crystal; space group; case; method; remark; result
indium gallium oxide (amorphous, 1 In per 2 Ga); -; "O atom (neighbours Ga at 1.82 Å (which has 4 O), Ga at 1.87 Å (5 O), Ga at 2.10 Å (5 O); 2.42 Å from the defect) at an O vacancy holding one H (charge -1; as H on metal; the missing O was bonded to 4 Ga; nearest metals Ga at 1.7 Å, Ga at 2.0 Å, Ga at 2.2 Å, Ga at 2.2 Å and Ga at 3.3 Å)"; r²SCAN; "such values missed their lab check; a learned potential made the glass; it may ionize in a larger cell; metals trap two of the electrons, and in HSE06 such forms are almost never as stable as charge +1"; "electric quadrupole coupling constant C_Q of the O-17 nucleus 6.25 MHz; η_Q 0.22"
low-density amorphous structure of InGaZnO4 at 4.75 grams per cubic centimetre; -; "O vacancy (charge +1; the missing O was bonded to 1 In, 1 Ga and 2 Zn; nearest metals Zn at 2.1 Å, Ga at 2.2 Å, In at 2.4 Å, Zn at 2.9 Å and Zn at 2.9 Å)"; HSE06 on r2SCAN geometries; "not checked against measurements; a learned potential made the glass; this form is never the stable one in HSE06"; "RMS field spread σ_B of the whole In, Ga and H EPR hyperfine pattern about its center of gravity 718.2 mT; standard deviation of the full EPR spectrum due to In, Ga and H hyperfine splittings excluding the largest-contributing nucleus 5.9 mT; participation ratio P of the spin distribution (~170-atom cell, whole cell = 1) 0.021"
clean Ru(0001); -; "reaction Ru(EtCp)2 → C14H17Ru* + H* (by C-H scission; Ru(EtCp)2 = bis(ethylcyclopentadienyl)ruthenium) at a full inhibitor layer of ethanol (bound by EtOH → C2H5O* + ½ H2; 5.7 per nm²), less one molecule per cell,, 1.57 nm² cell, gas at 10 Pa"; transition-state theory on r2SCAN+rVV10; "not checked against measurements; an unconfirmed saddle; assumes that the H is carried off; the inhibitors move aside, over an unknown barrier; with estimated vibrations"; "log10 of net reaction events per site per second at 150 °C, disregarding competing reactions 0.2; log10 of net reaction events per site per second at 250 °C, disregarding competing reactions -0.2; log10 of net reaction events per site per second at 350 °C, disregarding competing reactions -0.4"
silicon (Si); No. 227; lattice Si atom given an initial recoil energy, bonded to 4 Si, 144-atom cell at 0 K, kicked about 3° off [-1-1-1], 69° from pointing at a bonded neighbour, on a line that passes 2.0 Å from the Si atom 4.0 Å ahead, one trajectory after a recoil of 10.9 eV; r2SCAN molecular dynamics; -; "potential energy increase ΔU with respect to the ideal lattice after 37.09 fs 7.29 eV; potential energy increase ΔU with respect to the ideal lattice after 57.81 fs 8.89 eV; potential energy increase ΔU with respect to the ideal lattice after 85.08 fs 9.65 eV"
non-crystalline In–Ga–Zn oxide with [In]:[Ga]:[Zn] = 2:2:1; -; "O atom (of a hydroxyl; neighbours Zn at 1.99 Å (which has 4 O), Ga at 2.05 Å (5 O), In at 2.24 Å (4 O); H at 0.977 Å; 0.98 Å from the defect) at interstitial H (charge -1; as a hydroxyl; nearest metals Ga at 2.3 Å, In at 2.4 Å, In at 2.4 Å, Zn at 2.5 Å and Ga at 2.5 Å)"; r2SCAN ΔSCF; "a learned potential made the glass; it may ionize in a larger cell; metals trap two of the electrons, and in HSE06 such forms are almost never as stable as charge +1; without the cell's charged background, about 0.2 eV higher per unit of positive charge"; ΔE_B(O 1s) with respect to the pristine-film O average 0.98 eV
Pt + Pb system (two neutral atoms in free space); -; lowest electronic state found, relative to the separate atoms; scalar-relativistic CCSD(T); "not checked against measurements; lacks spin-orbit coupling, which matters here"; "interatomic potential energy U(r) at r = 1.2 Å 161.7 eV; interatomic potential energy U(r) at r = 1.3 Å 104.9 eV; interatomic potential energy U(r) at r = 1.4 Å 67.75 eV; interatomic potential energy U(r) at r = 1.5 Å 42.55 eV; interatomic potential energy U(r) at r = 1.6 Å 25.50 eV; interatomic potential energy U(r) at r = 1.8 Å 7.015 eV"
cubic diamond (carbon); -; substitutional iridium (Ir_{C}), charge +1, no free-carrier scattering, 1e20 defects/cm³; PBEsol (partly with r2SCAN force constants) + T-matrix and Boltzmann transport; "the same calculation in r2SCAN missed its lab check on dopants that give free carriers; from a small supercell, whose images affect the defect strongly"; "κ_lat at 300 K with boundary scattering (L = 20 nm) 65.0 W m⁻¹ K⁻¹; κ_lat at 300 K with boundary scattering (L = 100 nm) 180 W m⁻¹ K⁻¹; κ_lat at 300 K with boundary scattering (L = 1000 nm) 342 W m⁻¹ K⁻¹"
the gas-phase dissociative ionization e⁻ + Ti(SiH3)Cl3 → Ti(SiH3)Cl2 + Cl⁺ + 2 e⁻; -; -; ωB97M-V//ωB97X-D3(BJ); not checked against measurements; thermodynamic threshold (T = 0 K) 17.13 eV
magnesium oxide (MgO); -; carbon incorporated on the magnesium sublattice (C_{Mg}), charge +2, C relaxed off the site, no free-carrier scattering, 1e20 defects/cm³; r2SCAN + T-matrix and Boltzmann transport; "this method missed its lab check on dopants that give free carriers; the defect's scattering is probably a little low"; "κ_lat at 300 K with boundary scattering (L = 20 nm) 14.3 W m⁻¹ K⁻¹; κ_lat at 300 K with boundary scattering (L = 100 nm) 21.1 W m⁻¹ K⁻¹; κ_lat at 300 K with boundary scattering (L = 1000 nm) 28.3 W m⁻¹ K⁻¹"
gaseous GeH2(CF3)⁻; -; singlet, anion of: dihydrido(trifluoromethyl)germanium; ωB97X-D3(BJ); -; "vibrational zero-point energy 0.726 eV; min. harmonic vib. freq. 141 cm⁻¹; highest ν_harm 1866 cm⁻¹"
splitting of an adsorbed H2 molecule into 2 H adatoms on B-precovered Ir(111), B coverage 23.3 nm⁻²; -; 1.03 nm² cell; rev-vdW-DF2; "this method missed its lab check on clean surfaces' barriers; the search may have missed a lower arrangement of the layer"; "forward barrier E_a,fwd, referenced to the adsorbed reactant 0.31 eV; reverse activation barrier from the separately adsorbed products 1.73 eV; TS energy vs. gas-phase reactant 0.22 eV"
clean InP(110) with adsorbed B2H6; -; coverage 0.68 per nm², intact; HSE06-D3//r2SCAN+rVV10; the same calculation in r2SCAN+rVV10 missed its lab check; adsorption energy, negative when adsorption is favourable -0.46 eV
HZO (HfZrO4); No. 7; copper incorporated on the hafnium sublattice (Cu_{Hf}), polar orthorhombic phase, Hf and Zr in alternate (001) planes, charge +1, spin 2, about C1 symmetry, nucleus: Zr with 7 O at 2.04 to 2.30 Å, 3.62 Å from the atom with the most spin; DD-PBE0 on HSE06 geometries; "this charge is never the stable one; a lower, rearranged state exists"; net unpaired spin inside the atomic Voronoi polyhedron 0.004 electrons
isolated Sb adatom on an unsupported InSe monolayer; -; -; rev-vdW-DF2; -; most stable charge state for E_F at midgap 1 e
Al3/4H-SiC(0001):H (one H on each top-layer Si); -; unreacted with the surface; rev-vdW-DF2; "the same calculation in r2SCAN+rVV10 missed its lab check; the flat form isn't level"; energy of the heaped or upright form less the flat-lying form -0.03 eV
O + Ar system (two neutral atoms in free space); -; lowest electronic state found; scalar-relativistic r2SCAN; -; "E(HOMO) at a distance of 2.4 Å -7.59 eV; E(HOMO) at a distance of 2.6 Å -7.72 eV; E(HOMO) at a distance of 2.8 Å -7.80 eV"